Computed values

crystal  space group  case  method  remark  result
C  Fd-3m  Tc on C's site, net spin 2 μB at charge +1 and 1 μB at charge 0  HISS  such values missed their lab check  vertical transition energy for radiative electron capture, initial charge state +1 4.43 eV; vertical photoionisation energy for electron release from charge state 0 4.50 eV; photon energy of vertical emission on hole capture at charge 0, if radiative 1.52 eV; vertical excitation energy from the VBM to the defect level, initial charge state +1 1.59 eV
amorphous In<sub>2</sub>O<sub>3</sub> (a-In<sub>2</sub>O<sub>3</sub>)  -  In atom (bonded to 5 O; to 6 O without the defect; 2.95 Å from the defect) at interstitial H (charge -1; as a hydroxyl; nearest metals In at 2.5 Å, In at 2.6 Å, In at 2.7 Å, In at 2.9 Å and In at 3.0 Å)  LAK on r2SCAN geometries  such values missed their lab check, which had only other elements; a learned potential made the glass; it may ionize in a larger cell; metals trap two of the electrons, and in HSE06 such forms are almost never as stable as charge +1  C_Q (e²qQ/h) of ¹¹⁵In 124 MHz
Q³ α-cristobalite SiO<sub>2</sub>(101) surface (4.9 SiOH nm⁻²)  -  band of the skeletal bend at CH bonded to two C and Hf (mixed with the bend of CH bonded to two C and Hf; skeletal bend at Hf bonded to six C and two O; the highest in wavenumber of 3 such; one mode per cell) at the reacting site after the step O-H* + Hf(MeCp)2Me(OMe) → O-Hf(MeCp)Me(OMe)* + MeCpH, cell covering 1.6 square nanometres  r2SCAN+rVV10  the product may have lower forms  band composition (share of the assigned motion) 48 %
Au(001)/w-Al<sub>0.67</sub>Sc<sub>0.33</sub>N(0001)/Au(001) capacitor in short circuit  -  thickness 8 cation planes, cation-ordered alloy (zigzag chains of the less abundant cation), fcc-Au strained in plane to the ferroelectric, atomically sharp interfaces, monodomain  RPBE on r2SCAN+rVV10 geometries  the same calculation in r2SCAN+rVV10 missed its lab check; includes any change in the interface's bonding  switching-induced shift of the electron injection barrier (P away from minus toward the electrode) 0.59 eV
CHCHNH adsorbed on the Al-terminated Ni<sub>2</sub>Al<sub>3</sub>(10-11) surface  -  -  rev-vdW-DF2  this method missed its lab check  E<sub>form</sub> (ref. CH<sub>4</sub>(g), NH<sub>3</sub>(g), H<sub>2</sub>(g)) 0.90 eV
Ga diffusion along the coincidence interface of Cu(111) with N-terminated TiN(111)  -  matched at 4:3 surface cells, rotated by 30°, TiN strained by -2.4% and -2.4%  RPBE  the same calculation in r2SCAN missed its lab check; an idealized interface  migration energy of the substitutional gallium–copper vacancy complex along [-101] 0.50 eV; migration energy of the substitutional gallium–copper vacancy complex along [1-21] 0.50 eV
gas-phase reaction Ga(OAc)3 → Ga(OAc)2 + OAc  -  -  a collision-limit estimate on PBE0-D3(BJ)  not checked against measurements  maximum possible log10 k∞ at 200 °C, k∞ in s⁻¹ -26.0; maximum possible log10 k∞ at 300 °C, k∞ in s⁻¹ -17.9; maximum possible log10 k∞ at 400 °C, k∞ in s⁻¹ -12.1
HfSiO4  I41/amd  Si on Hf's site next to Si on Hf's site, charge 0, atom: O with 2 Si at 1.64 to 1.69 Å, 1.7 Å from the defect  PBEsol ΔSCF on r2SCAN geometries  such values missed their lab check  ΔE<sub>B</sub>(O 1s) relative to the perfect crystal 0.11 eV
rhombohedral BaTiO3  R3m  interstitial Co  DD-RSH-CAM  -  shortest Co–O bond length, q = +5 1.81 Å; shortest Co–O bond length, q = +3 1.81 Å; shortest Co–O bond length, q = +2 1.94 Å; shortest Co–O bond length, q = +1 1.94 Å; shortest Co–O bond length, q = -1 2.04 Å
reaction Ru(cymene)(chd)* → Ru(cyclo[C(CH(CH2)(CH3))CHCHC(CH3)CHCH])(chd)* + H* on Ru(10-15) precovered with 11.8 H per nm²  -  1.69 nm² cell, chd: 1,3-cyclohexadiene, cymene: p-cymene  rev-vdW-DF2  the barrier may be far too high, as the path may not begin at the reactant's lowest pose  length of the breaking C-H bond in the transition state 1.49 Å; abs(ν<sub>imag</sub>) at the TS, rigid slab 714 1/cm; total net Bader charge of the adsorbed species in the TS geometry -0.61 e; ΔZPE‡ (forward) -0.10 eV
the reaction Ni(iPr-amd)* + H* → Ni* + HiPr-amd* on Al-terminated NiAl(100)  -  HiPr-amd: N,N'-diisopropylacetamidine, iPr-amd: N,N'-diisopropylacetamidinate  harmonic transition-state theory on r2SCAN+rVV10//rev-vdW-DF2  the same calculation in rev-vdW-DF2 missed its lab check on barriers  log10 k<sub>fwd</sub> (s⁻¹ per site, unit coverages) at 200 °C -1.8; log10 k<sub>fwd</sub> (s⁻¹ per site, unit coverages) at 300 °C 0.8; log10 k<sub>fwd</sub> (s⁻¹ per site, unit coverages) at 400 °C 2.7; log10(k<sub>rev</sub>/s⁻¹) at 300 °C, per site at unit coverages 5.6
amorphous indium zinc oxide with an atomic In:Zn ratio of 5:1  -  O atom (bonded to 2 In and 2 Zn; 2.67 Å from the defect) at interstitial H (charge -1; as H on metal; nearest metals In at 1.9 Å, In at 1.9 Å, In at 3.1 Å, In at 3.3 Å and Zn at 3.4 Å)  r2SCAN meta-GGA  such values missed their lab check; a learned potential made the glass; usually not the lowest form at this charge  electric quadrupole coupling constant C_Q of the O-17 nucleus -2.39 MHz; asymmetry parameter η of the electric field gradient tensor 0.75
fluorinated (-111) facet of m-HfO<sub>2</sub> (θ_F = 18.3 nm⁻²)  -  O atom (bonded to C and Si, and to Hf of the surface; one of 2 alike) of intact adsorbed Si(OEt)4, adsorbed at a surface density of 0.76 × 10¹⁴ per cm²  HSE06 ΔSCF on r2SCAN+rVV10 geometries  not checked against measurements; the surface is metastable, as it has a lower form; a bond of the surface opens  shift in oxygen 1s binding energy from that of oxygen bonded to carbon and silicon in tetraethoxysilane vapour 2.50 eV
clean rutile GeO<sub>2</sub>(110) slab  -  ordered monolayer of the sulfonic acid C10H5F17O3S (R-SO3H → RSO3* + H*, R = 1H,1H,2H,2H-perfluorodecyl, H* on a surface anion), molecules packed at 2.8 per nm², 1 to a cell  rev-vdW-DF2  this kind of calculation missed its lab check; sensitive to the slab's thickness; such changes were mostly too negative  ΔΦ (vacuum level shift, no band bending) -0.98 eV
phosphosilicate glass with one P to eight Si (modelled as Si32P4O74)  -  reaction P=O + H2 → P(H)-OH of one molecule with one P=O bond, at one 1.46 Å bond picked for a low transition state, with the attacked P bonded to 4 O, and the double bond's O to 1 P  rev-vdW-DF2 on r2SCAN+rVV10 geometries  not checked against measurements; the glass is a bond-switching model  relative energy ΔE of the reactant complex (free gas + empty glass = 0) -0.02 eV
single F atom on free-standing graphene with a divacancy whose 4 edge carbons are substituted by O  -  -  rev-vdW-DF2 on r2SCAN+rVV10 geometries  r2SCAN+rVV10 missed the one such barrier measured; the atom probably desorbs more easily than it passes; partly strain, at r2SCAN+rVV10's lattice constant  energy barrier for passing through the sheet from the landing site 4.27 eV